Computed values

We ran DLPNO-CCSD(T)/CBS//B3LYP-D4 plus ωB97M-V/SMD solvation with no outer waters on the aqueous equilibrium [Sn(H2O)5]²⁺ + Cl⁻ ⇌ [SnCl(H2O)3]⁺ + 2 H2O (remark: the same calculation in ωB97M-V/SMD missed its lab check; the method's mean absolute error on like measurements is 9.5 log units) and found that its log10 K_assoc at T = 25 °C is 15.7. When a NiAl(110) slab [Pm-3m] (unreconstructed) is calculated with r2SCAN+rVV10 on rescaled PBEsol geometries (remark: not checked against measurements), the E_surf is 2.01 J m⁻².